First-principles data

Si3ZnZr5 in P63/mcm, No. 193 was studied in r²SCAN, where its interband ε2 at 3 eV equals 14 and its interband ε2 at 5 eV equals 11.
Within r²SCAN, EuPdCuP2 in I-4m2 is found to have an interband ε2 at 3 eV of 10 and an interband ε2 at 5 eV of 8.1.
AuCu4Zn4 in I4/mmm, No. 139 was studied in r²SCAN, where its interband ε2 at 3 eV equals 9.5 and its interband ε2 at 5 eV equals 4.9.
Ca2CuZn in P4/mmm, No. 123 was studied in r²SCAN, where its interband ε2 at 3 eV equals 7.5 and its interband ε2 at 5 eV equals 3.8.
Within r²SCAN, BiSn3Ta12 in Pmmm, No. 47 is found to have an interband ε2 at 0.5 eV of 54, an interband ε2 at 0.75 eV of 41, an interband ε2 at 1 eV of 27, an interband ε2 at 1.25 eV of 25, an interband ε2 at 1.5 eV of 28 and an interband ε2 at 2 eV of 28.
Within r²SCAN, BBaRh4 in P6/mmm, No. 191 is found to have an interband ε2 at 0.5 eV of 69, an interband ε2 at 0.75 eV of 54, an interband ε2 at 1 eV of 43, an interband ε2 at 1.25 eV of 35, an interband ε2 at 1.5 eV of 31 and an interband ε2 at 2 eV of 24.
AuGa3Ge4Sr2 in P-4m2, No. 115 was studied in r²SCAN, where its interband ε2 at 3 eV equals 18 and its interband ε2 at 5 eV equals 6.2.
Within r²SCAN, In3Nb12Ru in Pmmm, No. 47 is found to have an interband ε2 at 3 eV of 17 and an interband ε2 at 5 eV of 10.